First-principles data

We ran r2SCAN with HSE06 band edges on a La substitutional on Ba in LiBa2ReN4 (P21/m) (2e site (0.76, 0.25, 0.95)) (remark: further charges may be stable) and found that its transition level ε(+/0) measured from the VBM is 2.77 eV.

We ran r2SCAN with HSE06 band edges on N on O's site in BaSi4O9 (P-6c2) (site 6k at 0.4 0.26 0.25) and found that its transition level ε(+/0) measured from the VBM is 0.40 eV.

We ran r2SCAN with HSE06 band edges on a Nb substitutional on Th in Rb4ThMo4O16 (C2/c) (remark: further charges may be stable) and found that its transition level ε(+/0) measured from the VBM is 3.68 eV, its transition level ε(+/0) measured down from the CBM is 1.46 eV, its transition level ε(0/-) measured from the VBM is 4.38 eV, its transition level ε(0/-) measured down from the CBM is 0.77 eV, its transition level ε(-/2-) measured from the VBM is 5.10 eV and its transition level ε(-/2-) measured down from the CBM is 0.04 eV.

We ran HSE06 on a C substitutional on P in Na4HgP2 (R-3m) and found that its transition level ε(+/0) measured from the VBM is 0.41 eV, its transition level ε(+/0) measured down from the CBM is 1.17 eV, its transition level ε(0/-) measured from the VBM is 1.09 eV and its transition level ε(0/-) measured down from the CBM is 0.49 eV.

When a Se substitutional on As in icosahedral boron arsenide (B6As) is calculated with HSE06 (remark: further charges may be stable), the transition level ε(+/0) measured from the VBM is 2.34 eV and the transition level ε(+/0) measured down from the CBM is 1.07 eV.

We ran r2SCAN with HSE06 band edges on a vanadium substitutional on Hf in LaCuHf2N4 (Cmcm) and found that its transition level ε(+/0) measured from the VBM is 0.62 eV and its transition level ε(+/0) measured down from the CBM is 0.38 eV.

We ran HSE06 on a Mg substitutional on Cu in NaCuTiS3 (Pnma) (remark: further charges may be stable) and found that its transition level ε(+/0) measured from the VBM is 0.57 eV and its transition level ε(+/0) measured down from the CBM is 0.39 eV.

We ran HSE06 on a vacant Te site in double perovskite Ba2CaTeO6 and found that its transition level ε(4-/6-) measured from the VBM is 3.45 eV and its transition level ε(4-/6-) measured down from the CBM is 1.77 eV.

We ran r2SCAN+rVV10 with HSE06 band edges on Gd on Cd's site in CdIn4As4S (R3m) (remark: 4f levels left out) and found that its transition level ε(+/0) measured from the VBM is 0.47 eV and its transition level ε(+/0) measured down from the CBM is 0.00 eV.

When interstitial Ca in scheelite-type calcium selenate is calculated with r2SCAN with HSE06 band edges (remark: further charges may be stable), the transition level ε(2+/0) measured from the VBM is 3.34 eV and the transition level ε(2+/0) measured down from the CBM is 2.44 eV.

When a Nb substitutional on Ti in TiGeO4 (Cmmm) is calculated with r2SCAN with HSE06 band edges (remark: further charges may be stable), the transition level ε(+/0) measured from the VBM is 2.73 eV and the transition level ε(+/0) measured down from the CBM is 0.16 eV.

When interstitial Y in Y4Al2O9 (P21/c) is calculated with r2SCAN with HSE06 band edges, the transition level ε(-/3-) measured from the VBM is 6.12 eV and the transition level ε(-/3-) measured down from the CBM is 0.01 eV.